Compound; Space group; System; Functional; Result
La8NbV7O32; P1, triclinic; (-111) facet; r2SCAN meta-GGA; surface energy γ 0.56 J/m²
monoclinic Rb2MoO4; -; -; r2SCAN meta-GGA; "rigidity modulus 10 GPa; Young's modulus E 27 GPa"
Ga11CrSe30; P1, triclinic; -; r²SCAN+rVV10; heat of formation -0.46 eV/atom
B2Te3; Imm2, orthorhombic; without spin polarization; r²SCAN+rVV10; calculated electronic band gap 0.00 eV